Calculated properties

Within r²SCAN, a Ga atom (bonded to 4 O and 1 H; to 5 O without the defect; 1.83 Å from the defect) at an O vacancy holding one H (charge +1; as H on metal; the missing O was bonded to 1 In, 1 Ga and 1 Zn; nearest metals Zn at 1.9 Å, Ga at 2.0 Å, In at 2.2 Å, Ga at 2.6 Å and Ga at 2.9 Å) in InGaZnO4 in the amorphous state (remark: not checked against measurements; a learned potential made the glass; without the cell's charged background, about 0.2 eV higher per unit of positive charge; with the core hole its sign may differ) is found to have an initial-state Ga 1s binding-energy shift (relative to its element's mean in the defect-free film) of 0.42 eV and an initial-state Ga 1s binding-energy shift (relative to the same atom without the defect) of 0.42 eV.
Within transition-state theory on optB88-vdW//r2SCAN+rVV10, the reaction AcOH → C2H3O2* + H* (by C-H scission; AcOH = acetic acid) on bare C54-TiSi2(001) (1.57 nm² cell, gas at 10 Pa) (remark: r2SCAN+rVV10 missed its lab check on sticking probabilities; includes a rearrangement of the surface; the slab has a lower form; with estimated vibrations) is found to have a log10 of the rate constant of the reaction from the adsorbed state in s⁻¹ (250 °C) of -1.6.